Calculated properties

Pd₆Ag₅Al in Cmmm, orthorhombic
functional: r²SCAN
number of electrons in occupied 4d states per Pd atom: 9.5
palladium 4d band centre (filled states only, Fermi level at zero): -2.40 eV
number of electrons in occupied 4d states per Ag atom: 9.8
silver 4d band centre (filled states only, Fermi level at zero): -4.29 eV
number of electrons in occupied 3p states per Al atom: 2.0
aluminum 3p band centre (filled states only, Fermi level at zero): -3.90 eV

Pb₄Pt₂Sb₂O₁₃ in Imm2, orthorhombic
functional: r²SCAN
number of electrons in occupied 5s states per Sb atom: 0.7
mean energy of the filled antimony 5s states measured from the valence band edge: -10.00 eV
number of electrons in occupied 5p states per Sb atom: 1.1
mean energy of the filled antimony 5p states measured from the valence band edge: -6.73 eV
number of electrons in occupied 2p states per O atom: 5.0
mean energy of the filled oxygen 2p states measured from the valence band edge: -4.40 eV

AgNiF₆ in P2₁/c, monoclinic
functional: r2SCAN+U
number of electrons in occupied 4d states per Ag atom: 8.9
mean energy of the filled silver 4d states measured from the valence band edge: -3.88 eV
number of electrons in occupied 3d states per Ni atom: 7.8
mean energy of the filled nickel 3d states measured from the valence band edge: -3.53 eV
number of electrons in occupied 2p states per F atom: 5.6
mean energy of the filled fluorine 2p states measured from the valence band edge: -3.00 eV

La₅Ni₂Al in I4/mcm, tetragonal
functional: r²SCAN
number of electrons in occupied 3p states per Al atom: 2.1
aluminum 3p band centre (filled states only, Fermi level at zero): -1.21 eV

Sc3Au4Sn4 in Immm
functional: r²SCAN
number of electrons in occupied 3d states per Sc atom: 1.8
scandium 3d band centre (filled states only, Fermi level at zero): -1.93 eV
number of electrons in occupied 5d states per Au atom: 9.6
gold 5d band centre (filled states only, Fermi level at zero): -5.42 eV
number of electrons in occupied 5s states per Sn atom: 1.5
tin 5s band centre (filled states only, Fermi level at zero): -8.18 eV

Ba₂AgAl₄Si₃ in P-4m2, tetragonal
functional: r²SCAN
number of electrons in occupied 3p states per Si atom: 3.2
silicon 3p band centre (filled states only, Fermi level at zero): -3.52 eV

Ni₂Co₃Te₃O₁₆ in Cm, monoclinic
functional: r2SCAN+U
number of electrons in occupied 5p states per Te atom: 1.3
mean energy of the filled tellurium 5p states measured from the valence band edge: -6.53 eV
number of electrons in occupied 2p states per O atom: 4.9
mean energy of the filled oxygen 2p states measured from the valence band edge: -3.65 eV

Hf₂NbVGe₂ in Immm, orthorhombic
functional: r²SCAN
number of electrons in occupied 4s states per Ge atom: 1.3
germanium 4s band centre (filled states only, Fermi level at zero): -9.37 eV
number of electrons in occupied 4p states per Ge atom: 3.1
germanium 4p band centre (filled states only, Fermi level at zero): -3.25 eV

CaHf₃N₄ in P6₃/mmc, hexagonal
functional: r²SCAN
number of electrons in occupied 5d states per Hf atom: 2.3
hafnium 5d band centre (filled states only, Fermi level at zero): -4.81 eV
number of electrons in occupied 2p states per N atom: 4.3
nitrogen 2p band centre (filled states only, Fermi level at zero): -5.01 eV

RbKPdS₂ in Imm2, orthorhombic
functional: r2SCAN+rVV10
number of electrons in occupied 3p states per S atom: 4.9
mean energy of the filled sulfur 3p states measured from the valence band edge: -2.31 eV

BaSr₅In₆ in Cmmm, orthorhombic
functional: r²SCAN
number of electrons in occupied 5p states per Ba atom: 5.9
barium 5p band centre (filled states only, Fermi level at zero): -13.91 eV
number of electrons in occupied 5s states per In atom: 1.6
indium 5s band centre (filled states only, Fermi level at zero): -5.13 eV
number of electrons in occupied 5p states per In atom: 2.6
indium 5p band centre (filled states only, Fermi level at zero): -1.18 eV

CsFePaN3 in P21/m
functional: r²SCAN
number of electrons in occupied 5p states per Cs atom: 5.9
mean energy of the filled cesium 5p states measured from the valence band edge: -9.54 eV
number of electrons in occupied 3d states per Fe atom: 6.3
mean energy of the filled iron 3d states measured from the valence band edge: -3.07 eV
number of electrons in occupied 6d states per Pa atom: 1.9
mean energy of the filled protactinium 6d states measured from the valence band edge: -3.28 eV

Sc₆Cu₅Ge in Immm, orthorhombic
functional: r²SCAN
number of electrons in occupied 3d states per Sc atom: 1.9
scandium 3d band centre (filled states only, Fermi level at zero): -2.00 eV
number of electrons in occupied 3d states per Cu atom: 9.7
copper 3d band centre (filled states only, Fermi level at zero): -3.35 eV
number of electrons in occupied 4s states per Ge atom: 1.5
germanium 4s band centre (filled states only, Fermi level at zero): -8.99 eV

La₂IrAl₃ in R-3m, rhombohedral
functional: r²SCAN
number of electrons in occupied 3p states per Al atom: 2.1
aluminum 3p band centre (filled states only, Fermi level at zero): -2.83 eV

C₁₁H₁₆O₂S₅ in P2₁, monoclinic
functional: r2SCAN+rVV10
number of electrons in occupied 2p states per C atom: 2.8
mean energy of the filled carbon 2p states measured from the valence band edge: -5.60 eV
number of electrons in occupied 1s states per H atom: 0.7
mean energy of the filled hydrogen 1s states measured from the valence band edge: -5.61 eV
number of electrons in occupied 2p states per O atom: 4.4
mean energy of the filled oxygen 2p states measured from the valence band edge: -4.01 eV

Zr₄NS in I4₁md, tetragonal
functional: r²SCAN
number of electrons in occupied 4d states per Zr atom: 2.9
zirconium 4d band centre (filled states only, Fermi level at zero): -2.27 eV
number of electrons in occupied 2p states per N atom: 4.1
nitrogen 2p band centre (filled states only, Fermi level at zero): -5.03 eV
number of electrons in occupied 3p states per S atom: 4.3
sulfur 3p band centre (filled states only, Fermi level at zero): -6.27 eV

Nb6NiRh in Pm-3
functional: r²SCAN
number of electrons in occupied 4d states per Nb atom: 4.2
niobium 4d band centre (filled states only, Fermi level at zero): -2.22 eV
number of electrons in occupied 3d states per Ni atom: 8.7
nickel 3d band centre (filled states only, Fermi level at zero): -2.10 eV
number of electrons in occupied 4d states per Rh atom: 8.1
rhodium 4d band centre (filled states only, Fermi level at zero): -3.32 eV

Fe₂Pt₃Cu in P4/mmm, tetragonal
functional: r²SCAN
number of electrons in occupied 3d states per Fe atom: 6.5
iron 3d band centre (filled states only, Fermi level at zero): -3.38 eV
number of electrons in occupied 5d states per Pt atom: 9.1
platinum 5d band centre (filled states only, Fermi level at zero): -3.58 eV
number of electrons in occupied 3d states per Cu atom: 9.7
copper 3d band centre (filled states only, Fermi level at zero): -2.38 eV

V₂Ru₅GaB₂ in P4/mbm, tetragonal
functional: r²SCAN
number of electrons in occupied 3d states per V atom: 3.7
vanadium 3d band centre (filled states only, Fermi level at zero): -1.98 eV
number of electrons in occupied 4d states per Ru atom: 7.3
ruthenium 4d band centre (filled states only, Fermi level at zero): -2.94 eV
number of electrons in occupied 4s states per Ga atom: 1.0
gallium 4s band centre (filled states only, Fermi level at zero): -7.56 eV

C₂H₁₀Cl₂N₂ in P2₁/c, monoclinic
functional: r2SCAN+rVV10
number of electrons in occupied 2p states per C atom: 2.9
mean energy of the filled carbon 2p states measured from the valence band edge: -5.20 eV
number of electrons in occupied 1s states per H atom: 0.6
mean energy of the filled hydrogen 1s states measured from the valence band edge: -6.00 eV
number of electrons in occupied 2p states per N atom: 3.9
mean energy of the filled nitrogen 2p states measured from the valence band edge: -7.15 eV

RuCuZnGa in Pmmm, orthorhombic
functional: r²SCAN
number of electrons in occupied 4d states per Ru atom: 7.8
ruthenium 4d band centre (filled states only, Fermi level at zero): -2.53 eV
number of electrons in occupied 3d states per Cu atom: 9.7
copper 3d band centre (filled states only, Fermi level at zero): -3.69 eV
number of electrons in occupied 3d states per Zn atom: 10
zinc 3d band centre (filled states only, Fermi level at zero): -7.73 eV

Sc2Ag12Al7 in P-3
functional: r²SCAN
number of electrons in occupied 3d states per Sc atom: 1.9
scandium 3d band centre (filled states only, Fermi level at zero): -1.74 eV
number of electrons in occupied 4d states per Ag atom: 9.8
silver 4d band centre (filled states only, Fermi level at zero): -5.52 eV
number of electrons in occupied 3p states per Al atom: 2.6
aluminum 3p band centre (filled states only, Fermi level at zero): -3.33 eV

TaNb₂In in P4/mmm, tetragonal
functional: r²SCAN
number of electrons in occupied 5p states per In atom: 2.4
indium 5p band centre (filled states only, Fermi level at zero): -2.70 eV

ScPd₂Si in Pnma, orthorhombic
functional: r²SCAN
number of electrons in occupied 3d states per Sc atom: 1.7
scandium 3d band centre (filled states only, Fermi level at zero): -2.40 eV
number of electrons in occupied 4d states per Pd atom: 9.3
palladium 4d band centre (filled states only, Fermi level at zero): -3.87 eV
number of electrons in occupied 3p states per Si atom: 3.1
silicon 3p band centre (filled states only, Fermi level at zero): -3.88 eV

TiPd₁₄Cu in P4/mmm, tetragonal
functional: r²SCAN
number of electrons in occupied 3d states per Ti atom: 2.6
titanium 3d band centre (filled states only, Fermi level at zero): -2.73 eV
number of electrons in occupied 4d states per Pd atom: 9.3
palladium 4d band centre (filled states only, Fermi level at zero): -2.64 eV
number of electrons in occupied 3d states per Cu atom: 9.8
copper 3d band centre (filled states only, Fermi level at zero): -2.03 eV

NaCmTiO₄ in P4/nmm, tetragonal
functional: r²SCAN
Cm 6d PDOS per atom integrated over occupied states: 1.2
mean energy of filled Cm 6d states referenced to the top of the valence band: -3.16 eV
Cm 5f PDOS per atom integrated over occupied states: 7.1
mean energy of filled Cm 5f states referenced to the top of the valence band: -1.12 eV
number of electrons in occupied 3d states per Ti atom: 2.0
mean energy of the filled titanium 3d states measured from the valence band edge: -4.06 eV

SmRhH₆ in R-3m, rhombohedral
functional: r²SCAN
number of electrons in occupied 5d states per Sm atom: 1.8
mean energy of the filled samarium 5d states measured from the valence band edge: -3.30 eV
number of electrons in occupied 4d states per Rh atom: 8.2
mean energy of the filled rhodium 4d states measured from the valence band edge: -2.74 eV
number of electrons in occupied 1s states per H atom: 1.1
mean energy of the filled hydrogen 1s states measured from the valence band edge: -3.80 eV

Ag₃Zn₂ in Fdd2, orthorhombic
functional: r²SCAN
number of electrons in occupied 4d states per Ag atom: 9.9
silver 4d band centre (filled states only, Fermi level at zero): -5.13 eV
number of electrons in occupied 3d states per Zn atom: 10
zinc 3d band centre (filled states only, Fermi level at zero): -7.65 eV

Gd₃Mg₃CuAl₂ in P-62m, hexagonal
functional: r²SCAN
number of electrons in occupied 3p states per Al atom: 2.8
aluminum 3p band centre (filled states only, Fermi level at zero): -1.43 eV

C₂H₁₀N₂O₁₂S₄Zn₃ in C2/c, monoclinic
functional: r2SCAN+rVV10
number of electrons in occupied 2p states per C atom: 2.9
mean energy of the filled carbon 2p states measured from the valence band edge: -5.63 eV
number of electrons in occupied 3p states per S atom: 2.1
mean energy of the filled sulfur 3p states measured from the valence band edge: -5.25 eV
number of electrons in occupied 2p states per O atom: 5.0
mean energy of the filled oxygen 2p states measured from the valence band edge: -3.66 eV

Ta4NiP in P4/mcc
functional: r²SCAN
number of electrons in occupied 5d states per Ta atom: 4.1
tantalum 5d band centre (filled states only, Fermi level at zero): -2.47 eV
number of electrons in occupied 3d states per Ni atom: 8.7
nickel 3d band centre (filled states only, Fermi level at zero): -2.95 eV
number of electrons in occupied 3p states per P atom: 3.5
phosphorus 3p band centre (filled states only, Fermi level at zero): -5.77 eV

Zr₄CuAl₂ in I4mm, tetragonal
functional: r²SCAN
number of electrons in occupied 4d states per Zr atom: 3.2
zirconium 4d band centre (filled states only, Fermi level at zero): -1.72 eV
number of electrons in occupied 3d states per Cu atom: 9.6
copper 3d band centre (filled states only, Fermi level at zero): -3.47 eV
number of electrons in occupied 3p states per Al atom: 2.2
aluminum 3p band centre (filled states only, Fermi level at zero): -2.71 eV